1. ZrAsTe (Immm), neutral Te monovacancy, μ_Te at the Te-rich limit: r2SCAN+rVV10 E_form 2.65 eV
2. intermetallic Y₂NiGaSn₅ (Amm2): DFT (r2SCAN) cell volume per atom 23.8 Å³ per atom
3. IrSbTe (P2₁3): DFT (r2SCAN) shear modulus μ 89 GPa, tensile modulus 218 GPa
4. gadolinium lutetium oxide GdLuO₃ (Pnma): r2SCAN+U, at the ground state's structure estimated energy separation from the Ce³⁺ 5d state to the conduction band minimum 0.41 eV
5. rhodium zinc tin boride Rh₁₈Zn₁₀SnB₈ (P4/mbm): DFT (r2SCAN) magnetization M 0.00 μB per atom
6. intermetallic Pd₃Pt₄Zn (C2/m), (100) surface: the study of adsorption in the RPA (on RPBE's orbitals and structures) RPA energy of atop CO relative to its most stable non-atop site 0.22 eV
7. barium nickel arsenide BaNi₃As₂ (C2/m), (010) surface: the study of adsorption in HSE06+D4 (starting from r2SCAN's structures) CO adsorption energy (HSE06+D4) -2.058 eV
8. Ag₆SbF₁₂ (R3̄): r2SCAN+rVV10 (remark: the magnetic order is undecided) magnetization M 0.05 μB per atom
9. scandium tungsten sulfide ScW₇S₁₆ (P6̄m2): HSE06+D3 (remark: the magnetic order is undecided) largest atom-resolved magnetic moment 0.34 μ_B, volume magnetization μ0M 0.00 T
10. vanadium silicide V₂Si (I4/mcm): DFT (r2SCAN) (remark: the magnetic order is undecided) largest atom-resolved magnetic moment 0.25 μ_B, volume magnetization μ0M 0.17 T, magnitude of the spin polarization at the Fermi level 16 %, FM stabilisation energy against the most favourable competing order 1 meV per magnetic atom
11. perovskite strontium stannate (Pnma): r2SCAN+rVV10 ρ 6.42 g/cm3, decomposition energy (negative if stable) -51 meV atom⁻¹, crystal binding energy relative to isolated atoms 5.32 eV/atom; vs lab value: density = 6.434 g/cm³ (perovskite, from unit-cell volume)
12. strontium zirconium oxide Sr₄Zr₄O₁₁ (Pm), N interstitial defect: DFT (r2SCAN) binding energy of an extra nitrogen atom to the host lattice 3.98 eV, relaxation volume of one N interstitial 2.5 Å3, total magnetic moment of the cell with one extra N atom relative to the pristine cell 1 μ_B
13. strontium calcium phosphide Sr₂CaP₂ (Pnma): DFT (r2SCAN) electronic part of the relative permittivity at the r²SCAN level 7.35
14. Cu15CdGa4 (P4/mmm), (112) surface: DFT (r2SCAN) γ_surf 1.43 J/m2
15. SrCdSi2P4 (I-4): DFT (r2SCAN) bulk modulus 60 GPa
16. HP3-silicon disulfide, As dopant on a Si site: the study of a defect (r2SCAN, against HSE06's band edges) defect formation energy E_f (EF at midgap, most favorable chemical potentials) 1.18 eV
17. sodium tetrachlorogallate (P2₁2₁2₁): DFT (r2SCAN) ρ 2.49 g/cm3, decomposition energy (negative if stable) -61 meV atom⁻¹, crystal binding energy relative to isolated atoms 3.16 eV/atom
18. praseodymium cobalt boride PrCo₄B (P6/mmm): DFT (r2SCAN) ΔHf -0.10 eV/atom
19. intermetallic TaMo₂ (I4/mmm), (103) surface: DFT (r2SCAN) γ_surf 3.04 J/m2
20. molybdenum (Im3̄m): DFT (LDA) magnetization M 0.00 μB per atom
21. intermetallic Mg₃HfCu₈ (P3m1), (0001) surface: DFT (r2SCAN) γ_surf 1.40 J/m2
22. ZrNb2C2 (Immm), (010) surface: RPBE adsorption energy of CO calculated with the RPBE functional -3.27 eV
23. Th₃B₂N₃ (Cmmm), neutral N monovacancy, μ_N at the N-rich limit: DFT (r2SCAN) E_form 4.11 eV
24. PtAsP (P2₁3): DFT (r2SCAN) shear modulus μ 115 GPa, tensile modulus 282 GPa